Co3Pd4Ni in P-6m2 / OFR2 / density of states within about 0.4 eV of the Fermi level: 1.116 states/eV per atom / spin polarisation near the Fermi level: -67.30 % / largest spin moment on one atom: 2.049 μB
tetragonal In₂PbF₄ in #139, nanosheet, 2 monolayers / r2SCAN / electron affinity: 3.46 eV